Compound	Space group	Case	Functional	Remark	Energy of substitution [eV]
Mg2MnIr5B2	No. 127	Ru on the Ir site (4-fold site), 1-in-20 replacement	SevenNet-0 (machine-learned potential)	not the ground state	0.1
BaCu2Ga5	No. 71	Co on the Cu site, 1-in-8 replacement	r²SCAN	-	-0.1
hexagonal PdTe	-	Ir on the Pd site, 1-in-16 replacement	vdW-DF-C09	doubtful: it includes the strain energy of another functional's geometry	1.1
eulytite (Bi4Si3O12)	-	Hg on the Bi site, 1-in-8 replacement	r2SCAN+rVV10	-	4.6
HfZr2TiO8	No. 12	F on the O site (next to 1 Hf and 2 Zr), 1-in-24 replacement	HSE	doubtful: it includes the strain energy of another functional's geometry	0.2
Cu3BiSe4	Pmn21	Zn substituting for Cu (site 1 of 2), 1 in 12	SOGGA	doubtful: it includes the strain energy of another functional's geometry	-0.8
Zr2AuB2	Cmmm	Sc substituting for Zr, 1 in 12	r²SCAN	-	0.2
NaNbO3	R3c	Cd substituting for Na, 1 in 8	r²SCAN	doubtful	2.7
Zn3Mo2O9	No. 11	S on the O site (site 5 of 7), 1-in-36 replacement	r²SCAN	-	2.5
Cd3Zn5S2Te6	Cm	Ga substituting for Cd (next to 1 S and 3 Te), 1 in 6	r²SCAN	-	1.0
Zr3CrAl2C2	No. 156	Mn on the Cr site, 1-in-4 replacement	GGA-PBEsol	-	-0.1
GaAl5As3Sb3	No. 25	Si on the Sb site (site 1 of 3), 1-in-6 replacement	TM	doubtful: it includes the strain energy of another functional's geometry	0.9
Ca2PtGe3	No. 191	Ba on the Ca site (next to 8 Ge and 4 Pt), 1-in-8 replacement	r²SCAN	-	0.4
BiCrS3	P-1	Pb substituting for Bi, 1 in 6	r2SCAN+rVV10	-	-0.1
MnGaGe	No. 129	Cr on the Mn site, 1-in-8 replacement	PET-OMat-S (machine-learned potential)	-	0.2
L12 TaIr3	-	Mn on the Ta site, 1-in-8 replacement	r2SCAN+rVV10	doubtful	2.1
famatinite-type InGa3P4	-	Ge on the In site, 1-in-4 replacement	HSE	doubtful: it includes the strain energy of another functional's geometry	1.6
LaCo5P3	No. 63	Cl on the P site (6-fold site), 1-in-12 replacement	r²SCAN	-	3.0
In5GaSe3S3	No. 156	Si on the Ga site, 1-in-4 replacement	SOGGA	doubtful: it includes the strain energy of another functional's geometry	1.5
Mg4RhGa	No. 140	Pb on the Ga site, 1-in-4 replacement	SevenNet-0 (machine-learned potential)	-	0.7
ZrMo2VS8	No. 25	Te on the S site (next to 2 Mo and 1 V), 1-in-16 replacement	LDA	doubtful: it includes the strain energy of another functional's geometry	1.0
HfTiN	No. 156	S on the N site, 1-in-9 replacement	GGA-PBEsol	-	1.3
BaPdN	No. 131	C on the N site, 1-in-8 replacement	r2SCAN-L	doubtful: it includes the strain energy of another functional's geometry	1.4
GaAlP2	No. 12	Ge on the P site (next to 2 Al, 1 Ga and 1 P), 1-in-16 replacement	r²SCAN	-	1.7
Zr3NbTe8	No. 166	Al on the Nb site, 1-in-4 replacement	rVV10	-	0.6
Nb5WC3	P3m1	Mo substituting for W, 1 in 4	PET-OMat-S (machine-learned potential)	-	-0.1
Pb4SnS2Se3	R3m	P substituting for Se (site 3 of 3), 1 in 12	LDA	doubtful: it includes the strain energy of another functional's geometry	1.3
Sr2Cu3Ga4Ge	No. 115	Sn on the Ge site, 1-in-4 replacement	r²SCAN	-	0.0
Ruddlesden–Popper Sr3Ti2O7	-	Bi on the Ti site, 1-in-8 replacement	HSE	doubtful: it includes the strain energy of another functional's geometry	9.6
Ga2Al6N7P	P3m1	Pb substituting for Al (site 6 of 6), 1 in 18	PET-OMAD-S (machine-learned potential)	-	5.7
ScIn3S6	No. 11	Y on the Sc site, 1-in-4 replacement	AM05	doubtful: it includes the strain energy of another functional's geometry	-0.9
SnZrNb2S8	P3m1	Cu substituting for Sn, 1 in 4	HSE06+D3(BJ)	doubtful: it includes the strain energy of another functional's geometry	2.9